trigonal RbFeTc2O8 [P-3m1, No. 164] by r²SCAN+U -> formation energy from the elements -1.73 eV atom⁻¹
monoclinic La2W3Si4 [P21/c, No. 14] by r2SCAN meta-GGA -> formation energy from the elements -0.34 eV atom⁻¹
rhombohedral Sc2Mg3 [R-3m, No. 166] by r2SCAN meta-GGA -> formation energy from the elements 0.03 eV atom⁻¹
orthorhombic Zr6Co2Ga [Immm, No. 71] by r2SCAN meta-GGA -> formation energy from the elements -0.21 eV atom⁻¹
tetragonal Ni9RuAl2 [P4/mmm, No. 123] by r2SCAN meta-GGA -> formation energy from the elements -0.25 eV atom⁻¹
monoclinic Ag3AmF8 [C2/m, No. 12] by r2SCAN meta-GGA -> formation energy from the elements -2.22 eV atom⁻¹
rhombohedral CeIClF [R3m, No. 160] by r²SCAN+rVV10 -> formation energy from the elements -2.95 eV atom⁻¹
Ra2Cu2PuS5 [C2/m] by r²SCAN+rVV10 -> formation energy from the elements -1.66 eV atom⁻¹